Calculated properties

compound; space group; case; theory; remark; result
C2H5* → C2H4* + H* on the Al-terminated NiAl(100) surface; -; -; rev-vdW-DF2; -; "d(C–H) at the transition state for the bond being cleaved 1.57 Å; magnitude of the imaginary frequency at the transition state in the rigid-slab approximation 1242 cm-1; net atomic Bader charges summed over the adsorbate in the transition state -1.45 e; zero-point energy contribution to the forward activation barrier -0.19 eV"
4H-SiC; -; defect pair of a vanadium dopant on a silicon site and hydrogen in an interstitial position, 4H polytype, charge +1, spin 1/2, on the quasi-cubic site of Si, about C1 symmetry, nucleus: H with 1 C at 1.09 Å and 1 V at 1.85 Å, part of the defect, 1.85 Å from the atom with the most spin; DD-PBE0 on HSE06 geometries; -; "isotropic ¹H HFCC a_iso -5.58 MHz; ¹H anisotropic hyperfine constant b (A∥ = a + 2b) 12.5 MHz; spin-up minus spin-down electron count in the atom's Voronoi cell 0.025 electrons"
W; Im-3m; kink in the step along [1-11] on the (110) surface, unreconstructed, from the vicinal (15 10 -3) surface with kinks 10.0 Å apart and terraces 8.8 Å wide, mean over the W atoms with 10 neighbours within 3.28 Å; PBEsol; -; "outward displacement from the bulk position normal to the vicinal surface -0.07 Å; average bond length change relative to bulk -1.3 %; centre of the occupied d band (εd − EF) -2.46 eV"
unsupported (100) thin film of β-phase (C2/m) Ga2O3 with a thickness of 6 cation layers; -; Miller indices for a 12.2 × 3.0 × 5.8 Å cell, 2×1 supercell, unpassivated, 2 Mg_Ga + 1 V_O per 35 Å² cell, dopants in the surface cation layer; r2SCAN+rVV10; not checked against measurements; "mean bond-vector displacement upon doping in cation plane 1 from the face nearest the dopants 0.68 Å; mean bond-vector displacement upon doping in cation plane 2 from the face nearest the dopants 0.12 Å; mean bond-vector displacement upon doping in cation plane 3 from the face nearest the dopants 0.02 Å; mean bond-vector displacement upon doping in cation plane 4 from the face nearest the dopants 0.01 Å; mean bond-vector displacement upon doping in cation plane 5 from the face nearest the dopants 0.00 Å; mean bond-vector displacement upon doping in cation plane 6 from the face nearest the dopants 0.00 Å"
solid Cr(C11H14)(CO)3 (C11H14 has SMILES CC1Cc2ccccc2C1C); -; molecular crystal, space group P212121, 4 formula units per primitive cell; r2SCAN+rVV10//rev-vdW-DF2; the same calculation in rev-vdW-DF2 missed its lab check on differences between like compounds; "ΔE_sub (static, no vibrations) 119.1 kJ mol⁻¹; subl. enthalpy (298 K) 113.3 kJ mol⁻¹"
Ru; P63/mmc; Cl-H complex (off-center substitutional Cl at the Ru site, interstitial H), 96-site cell, pair separation 4.85 Å, no common host neighbours, Cl with 3 and H with 6 Ru neighbours; RPBE on rescaled r2SCAN geometries; "not checked against measurements; may include binding to the vacancy beside Cl"; binding energy (positive for attraction) -0.026 eV
Al3Zr; I4/mmm; free-standing 0.83 nm thick (101) film, D023 structure, 17 atomic layers, both faces Al-terminated and cut 0.49 Å above the next Al layer, 300 K, current along [1-1-1]; PBEsol + non-self-consistent spin-orbit coupling on rescaled r2SCAN geometries; not checked against measurements; "ballistic conductance per width G/W at -0.2 eV relative to the Fermi level 3.85 G₀/nm; ballistic conductance per width G/W at -0.1 eV relative to the Fermi level 3.44 G₀/nm; ballistic conductance per width G/W at +0.1 eV relative to the Fermi level 3.44 G₀/nm; ballistic conductance per width G/W at +0.2 eV relative to the Fermi level 3.79 G₀/nm"
antipolar Pbca Hf0.5Zr0.5O2 (210) slab in vacuum (8 cation layers); -; indexed using lattice parameters 10.0, 5.2 and 5.1 Å, alternating planes of hafnium and zirconium, uptake of 3 H2O per 73 Å² cell on each face; r2SCAN on r2SCAN+rVV10 geometries; the same calculation in r2SCAN+rVV10 missed its lab check; "surface energy γ (mean of both faces, relative to the crystal and free H2O at 0 K) 0.49 J m⁻²; binding energy per adsorbed H2O relative to the pristine film (negative for favorable binding) -1.872 eV"
a single Cr adatom on Si(111), with one F on each top Si atom; -; -; transition-state theory on r2SCAN+rVV10; "this method missed its lab check on barriers; an idealized termination"; "surface-diffusion hop rate per path, lowest-barrier direction, 25 °C 2.7e+10 s⁻¹; surface-diffusion hop rate per path, lowest-barrier direction, 100 °C 7.3e+10 s⁻¹"
tetragonal TiSrO3; -; rhenium dopant on a titanium site (Re_Ti), charge 0, spin 3/2, about C4h symmetry, nucleus: O with 1 Ti at 1.93 Å, 1 Re at 1.99 Å and 4 Sr at 2.78 to 2.80 Å, 1.99 Å from the atom with the most spin, mean of 6 alike; PBEsol on HSE06 geometries; some of the distortion may be the host's own; "a_iso(¹⁷O) 1.17 MHz; anisotropic ¹⁷O hyperfine coupling constant b (A∥ = a + 2b) 1.82 MHz; ¹⁷O NQCC -2.19 MHz; spin-up minus spin-down electron count in the atom's Voronoi cell 0.097 electrons"
amorphous SiO2 structure of typical density obtained via bond-switching moves; -; reaction Si-O + HBr → Si-Br + H-O of one molecule with one Si-O bond, at a representative 1.6 Å Si–O bond, attacked Si coordinated by 4 O, leaving O by 2 Si, Si–O–Si angle 155°, before adsorption of the molecule; r2SCAN+rVV10; the glass is a bond-switching model; "QTAIM charge of the attacked Si center 3.26 e; net atomic charge of the leaving O from Bader analysis -1.64 e"
α-Al2O3; -; carbon–yttrium defect pair (C_Al–Y_Al), charge +2, C1 symmetry, local vibrational mode: the 3rd highest of 3, mostly of atoms other than the defect's C; PBEsol at r2SCAN's lattice; its lab check passed, but had no case like this; harmonic wavenumber 1044 cm-1
protonolysis reaction Ti(OH)F3(g) + H2O(g) → Ti(OH)2F2(g) + HF(g); -; -; CCSD(T)//ωB97X-D3(BJ); the same calculation in ωB97M-V missed its lab check on transition metals' reaction enthalpies; heat of reaction ΔH at 298 K 37.3 kJ mol⁻¹
initially bare amorphous InGaZnO4 surface modified by 1.7 added HCl per nm²; -; recoil ejection of Cl from the surface, one trajectory with 5.158 eV imparted along the outward normal to Cl lying 0.61 Å below the uppermost atom and held to the surface by 1 Cl-Ga bond, 1.16 nm² surface cell at 0 K; r2SCAN molecular dynamics; a learned potential made the glass; increase in potential energy at t = 115.3 fs 4.06 eV
(100)-oriented Si0.5Ge0.5 with a bare surface (tilted dimers, p(2×2) superstructure); -; O atom (bonded to O, and to Ge of the surface) of intact adsorbed O3, surface coverage 0.82 nm⁻²; HSE06 ΔSCF on r2SCAN+rVV10 geometries; "one random arrangement of the alloy; at best metastable, as a reacted form is lower; less sure, as electrons probably drifted into a level that the hole pulls down"; EB(O 1s) (adsorbate-free surface E_vac = 0, calibrated to one experimental line) 536.71 eV
α-AlF3(01-12) + 1 AlF3; -; reaction Al* + N2H4(g) → Al(N2H4)* at the added Al atom (originally bonded to 5 F), 1.92 nm² surface cell; HSE06-D3(BJ)//r2SCAN+rVV10; "not checked against measurements; a state may be metastable"; ΔE of ligand uptake -2.01 eV
β-phase ZrF4(100); -; "ligand transfer F* + SiCl4 → Cl* + SiFCl3, which hands Cl to a top Zr atom (originally bonded to 6 F; already with 1 Cl in place of as many F), 1.54 nm² surface cell"; r2SCAN+rVV10; -; "zero-point vibrational energy correction to the barrier from the adsorbed state 0.00 eV; difference in zero-point vibrational energy between the transition state and the separated reactants 0.02 eV; zero-point energy correction to the pre-reaction adsorption energy 0.02 eV; ZPE correction to the reaction energy (separated reactants → separated products) 0.02 eV"
B4 ZnO; -; lead dopant on a zinc site (Pb_Zn), spin-polarized, total moment 1 μB at charge state +1 and 0 μB at charge state 0; HSE06 + one-dimensional multiphonon theory; "near or past the s-wave limit, so it only shows fast capture; such values missed their lab check badly, and real capture can be far faster"; "electron trapping cross-section at room temperature, direct multiphonon mechanism, trap charge +1 before capture 6.2e-13 cm²; electron trapping cross-section at 150 K, direct multiphonon mechanism, trap charge +1 before capture 9.8e-13 cm²; electron trapping cross-section at 450 K, direct multiphonon mechanism, trap charge +1 before capture 5e-13 cm²; Cn (300 K, direct multiphonon capture, defect charge q = +1 before capture) 1.5e-05 cm³/s; Eσ for electron capture near 300 K, initial charge state q = +1 -0.01 eV"
interstitial W in amorphous HfAl2O5; -; defect charge 0, energetically preferred site of each cell, arithmetic mean over cells; r2SCAN; "not checked against measurements; a learned potential made the glass; the glass settled further in some cells"; "dissolution energy relative to bulk W 4.93 eV; solution energy (atomic W reference) -2.99 eV"
Zn substituting for Al at the (211) twin boundary in θ-CuAl2; -; 2.71 solute atoms per nm²; PBEsol + Landauer transport; "the same calculation in r2SCAN missed its lab check on pure metals' clean boundaries; may include another fault beside the boundary; may not be converged"; "ΔRA relative to the clean boundary 0.080 fΩ m²; resistance-area product 0.947 fΩ m²; 1 − T̄ (T̄ = mean electron transmission probability) 48.3 %; G/A (Landauer) 0.5104 ×10¹⁵ S/m²"
zinc blende GaP; F-43m; copper dopant on a gallium site (Cu_Ga), charge 0, spin 1, about C3v symmetry, nucleus: Ga with 4 P at 2.36 to 2.38 Å, 3.81 Å from the atom with the most spin, mean of 6 alike; DD-PBE0 on HSE06 geometries; "sensitive to the k-mesh; the isotropic part lacks core polarization"; "⁶⁹Ga isotropic hyperfine coupling -8.94 MHz; anisotropic part (A∥ − a_iso)/2 of the ⁶⁹Ga hyperfine interaction 2.87 MHz"
CuAu-I ordered GaInAs2; P-4m2; platinum dopant on a gallium site (Pt_Ga), ordered alloy, lowest-energy configuration for each charge state; DD-r2SCAN; "the spin is unsure; not checked against measurements"; "minimum principal component of the elastic dipole tensor, charge state +1, Fermi level at the valence band maximum (positive for expansion) -5.9 eV; second-largest principal value of the elastic dipole tensor Pij at q = +1 with the Fermi level at the valence band edge (positive sign for expansion) -4.5 eV; most positive principal value of the elastic dipole tensor for charge state +1, Fermi level pinned at the VBM (positive for an expansive defect) 8.0 eV"
SiH3Cl* → SiH3* + Cl* on the Si-terminated tetragonal MoSi2(112) surface with 4.0 N(CH3)2/nm² preadsorbed; -; surface cell area 1.24 nm²; harmonic transition-state theory on optB88-vdW//rev-vdW-DF2; "the same calculation in rev-vdW-DF2 missed its lab check on clean surfaces' barriers; the barrier may be too low, as DFT didn't follow the whole path"; "log10(kf/s⁻¹) at 200 °C -3.1; log10(kf/s⁻¹) at 300 °C -0.5; log10(kf/s⁻¹) at 400 °C 1.4; decadic logarithm of the reactive sticking coefficient at 300 °C in the absence of blocking by the layer -12.4"
Cu; Fm-3m; adsorbed atomic Br on the (100) surface, unreconstructed, with the step along [011], on the vicinal (9 -1 1) surface with terraces 11.4 Å wide, one Br per 7.6 Å of step, with Br at the step, bonded to 2 Cu of the step's edge and 2 Cu of the terrace; PBEsol; -; "Δz above the unrelaxed step-edge atoms 1.77 Å; signed horizontal distance from the ideal, unrelaxed step edge (downhill positive) -1.18 Å; shortest Br-Cu interatomic distance 2.50 Å"
interfacial As dangling bond backed by three Ga, with H added, in HfO2/GaAs(110); -; lower GaAs (110) face against HfO2, interface 2, 1.1 Å into GaAs; TASK; "one site in one model; a metastable level in HSE06; a lower structure may be missing; the passivant doesn't stay bonded at the defect; the defect moves or rebonds away from this site; a nearby site is lower; a lower state of another sort isn't counted; includes a wider rearrangement of the stack; its depth differs with its charge; the same calculation in HSE06 missed its lab check"; defect transition level (-1/-2) above EV of GaAs 1.45 eV
H/Ge(100)-(2×1) with H-Ge-Ge-H dimers; -; etch step (*Ge)2(*GeH)Ge(OCH3) + HF(g) → (*Ge)2GeF(OCH3) + *GeH2 (HF breaking the Ge-Ge dimer bond), 1.28 nm² surface cell; r2SCAN+rVV10; -; "ZPE(TS) − ZPE(adsorbed reactant) -0.09 eV; transition-state ZPVE relative to that of the separated reactants -0.01 eV; ZPE correction to E_ads (before reaction) 0.08 eV; vibrational zero-point correction to the product energy with respect to the infinitely separated reactants 0.01 eV"
hexagonal La2O3; P-3m1; nitrogen–silicon defect pair (N_O–Si_La), charge +3, spin 1/2, on the O site with 4 La at a mean 2.39 Å, about C1 symmetry, nucleus: Si with 3 O at 1.63 to 1.64 Å and 1 N at 1.82 Å, part of the defect, 1.82 Å from the atom with the most spin; HSE06; -; "spin-up minus spin-down electron count in the atom's Voronoi cell 0.006 electrons; s-orbital spin population in the atom's PAW sphere -0.003 electrons; p-orbital spin population in the atom's PAW sphere -0.004 electrons; Nd↑ − Nd↓ in the atom's PAW sphere 0.004 electrons"
monoclinic ZrO2; P21/c; arsenic dopant on an oxygen site (As_O), 3-fold Zr-coordinated O site, mean distance 2.09 Å, total magnetic moment 1 μB for q = +6 and 0 μB for q = +5, metastable configuration for q = +6; DD-r2SCAN; "it has rearranged away from the named sites; one charge is never the lowest (negative U); an unsure charge correction; the host also self-traps holes; such values missed their lab check"; vertical photoionization energy for hole emission from charge state +6 1.75 eV
a-In-Ga-O (cation ratio In:Ga = 1:5); -; "O atom (neighbours Ga at 1.87 Å (which has 4 O), Ga at 1.88 Å (5 O), Ga at 1.90 Å (3 O); 2.64 Å from the defect) at interstitial H (charge -1; as H on metal; nearest metals Ga at 1.5 Å, Ga at 3.0 Å, Ga at 3.0 Å, Ga at 3.2 Å and Ga at 3.3 Å)"; r2SCAN ΔSCF; "not checked against measurements; a learned potential made the glass; usually not the lowest form at this charge; without the cell's charged background, about 0.2 eV higher per unit of positive charge"; XPS chemical shift ΔEb of the O 1s level relative to its mean in the defect-free film 0.08 eV
In-Ga-Zn oxide (amorphous, 3:2:1 metal atomic ratio); -; "In atom (neighbours O at 2.02, 2.07, 2.18, 2.22, 2.30 and 2.50 Å; nearest metal In at 3.00 Å), non-defective cell, melt-quench realization 5"; r2SCAN; "not checked against measurements; a learned potential made the glass"; initial-state In 1s binding energy relative to the average for indium in the defect-free film -0.12 eV
amorphous organosilicate dielectric (SiCOH) with a CH2 bridge fraction of 0.25 (model composition Si32C16O48H32); -; reaction Si-C + HBr → Si-Br + H-C of one molecule with one Si-C bond, single typical site: bond length 1.85 Å, Si under attack with 2 O and 2 C neighbors, departing C with 2 H and 2 Si neighbors and angles to the bond of 110°, 110° and 111°; r2SCAN on r2SCAN+rVV10 geometries; "the same calculation in r2SCAN+rVV10 missed its lab check on reaction energies; the glass is a bond-switching model"; ΔrE relative to the infinitely separated molecule and glass, negative if exoergic 0.33 eV
fluorinated m-HfO2(001) with 7.6 bridging F/nm²; -; "N atom (in H6NSi2; bonded to 2 Si, and to Hf of the surface) of reacted trisilylamine (split into H6NSi2 (on Hf) and SiH3 (on O)), surface coverage 0.95 nm⁻²"; r2SCAN+rVV10; "one of several forms of this termination; the surface is metastable, as it has a lower form; other products may be lower"; "smallest bonded N–Si distance 1.71 Å; distance from N to its farthest bonded Si neighbor 1.73 Å; length of the N-Hf bond to the substrate 2.10 Å; height relative to the topmost heavy atom of the surface before adsorption 1.0 Å"